formula  space group  case  theory  remark  result  measured
Y6GaTe2S3  C2/m  (131) surface  r2SCAN+rVV10  -  surface energy γ 0.77 J/m^2  -
tetragonal Sr₂Sc₂Ge₂O  I4/mmm  -  HSE  -  calculated bandgap energy 0.00 eV  -
orthorhombic TiMoB  Cmcm  -  RPA on RPBE's orbitals, for r2SCAN+rVV10's lowest face  -  RPA surface energy 2.94 J/m^2  -
tetragonal GdMg₂Sn  P4/mmm  -  r²SCAN  -  crystallographic density Dx 5.55 g/cc; decomposition energy (negative if stable) 41 meV per atom; cohesive energy Ec 3.12 eV per atom; N(EF) 0.37 per eV per atom  -
cubic PdAl  P2₁3  -  DFT-LDA  -  B0 178 GPa  -
(1 3 1) orthorhombic CaCuGe₃ surface  Cmmm  -  RPBE  on (131), N next to Ca, H to Ge  dissociative chemisorption energy of NH₃ with fragments on neighbouring sites at the RPBE level 0.27 eV  -
PrLuO₃ perovskite  -  -  r²SCAN  -  E_f -3.71 eV per atom  -
tetragonal CuHg₂GaTe₄  I-42m  -  HISS  -  HISS-predicted energy gap 0.90 eV; calculated smallest vertical gap relative to the band gap Eg, both from HISS 0.00 eV  -
trigonal Er₂CuGa₃  P3m1  -  r²SCAN  -  volume 19.1 Å3/atom  -
(1 0 0) orthorhombic Ag₂GeS₃ surface  Cmc2₁  -  the study of adsorption in HSE06 (starting from r2SCAN+rVV10's structures)  -  adsorption energy E_ads of H at the HSE06 level 1.36 eV  -
cubic IrAsSe  P2₁3  -  r²SCAN  -  volume 17.7 Å3/atom  -
NdAg6Zn6  Immm  (011) surface  RPBE  on the Zn side of (011)  dissociative adsorption barrier of gas-phase O₂ (RPBE) 0.00 eV  -
orthorhombic Cu₈GeSe₆  Pmn2₁  -  HSE  -  calculated minimum direct energy gap 1.08 eV; calculated Eg (with SOC) 1.06 eV; crystallographic density Dx 6.29 g/cc; decomposition energy (negative if stable) 13 meV per atom  Cu8GeSe6 (α, hexagonal, P63cm): density 6.6 g/cm³
ZnHfN2  P3m1  interstitial Cl  r2SCAN, against HSE06's band edges  -  donor transition level below the conduction band minimum 1.82 eV; distance of the deepest charge transition level from the closer band edge 1.54 eV; acceptor level above the VBM 1.54 eV  -
tetragonal LaAgTiO₄  P4/nmm  -  r2SCAN+rVV10  -  crystallographic density Dx 6.45 g/cc; decomposition energy (negative if stable) 85 meV per atom; cohesive energy Ec 6.23 eV per atom  -
cubic Sc₃CdN  Pm-3m  neutral missing N atom  r²SCAN  -  net moment change per monovacancy (ΔM_vac) 0.00 μB  -
monoclinic Sc₄N₂S₃  C2/m  -  the study of doping limits (r2SCAN, against HSE06's band edges)  -  upper limit of the Fermi level under n-type doping, measured down from the CBM -0.51 eV; p-type doping limit relative to the valence band maximum 1.09 eV; lower of the two doping limits, each measured into the gap from its band edge -0.51 eV  -
alpha-aluminium oxide  R-3c  -  r²SCAN  -  crystallographic density Dx 3.99 g/cc; decomposition energy (negative if stable) -313 meV per atom; cohesive energy Ec 6.45 eV per atom  density 3986 kg/m³, or 3.986 g/cm³ (sapphire, single crystal), cohesive energy 3052 kJ/mol (α, 0 K, from formation enthalpies)
(1 1 1) cubic CsOs₂O₆ surface  Fd-3m  -  r2SCAN+rVV10  -  surface energy γ 1.06 J/m^2  -
(0 1 0) monoclinic Hf₂TiN₂ surface  C2/m  -  the study of adsorption in HSE06 (starting from r2SCAN's structures)  -  adsorption energy E_ads of H at the HSE06 level -0.98 eV  -
rhombohedral Sc₂Cu₁₇  R-3m  -  r²SCAN  -  modulus of elasticity in shear 46 GPa; E 125 GPa  -
hexagonal CaCd₄O₅  P-6m2  -  HSE  -  calculated minimum direct energy gap 1.72 eV  -
(0 1 1) orthorhombic Sc₂ZrCo surface  Cmcm  non-spin-polarized  r²SCAN  -  surface energy γ 1.47 J/m^2  -
monoclinic Ag₄ScGa₃(SO₄)₈  C2/m  -  r2SCANh  -  E_f -1.57 eV per atom  -